Calculated properties

Zn3MgS2Te2 [C2], uniaxially strained by +1.6% along [100] / GGA-PBEsol / minimum optical phonon frequency ω_min at the Γ point (imaginary modes negative) 64.04 cm-1
GaIn3P2As2 [P3m1] / r²SCAN / minimum optical phonon frequency ω_min at the Γ point (imaginary modes negative) 41.96 cm-1 / lattice thermal conductivity (κxx + κyy + κzz)/3 at 300 K 24.97 W/m-K / lattice thermal conductivity perpendicular to the c axis at 300 K 26.36 W/m-K / c-axis phonon thermal conductivity κph at T = 300 K 22.19 W/m-K / average lattice thermal conductivity of the isotopically pure crystal at 300 K 25.12 W/m-K